DFT results

Q: What does r2SCAN+rVV10 give for Pb$_{2}$HgSe$_{3}$ in R3m?
A: The volume is 30 Å³/atom.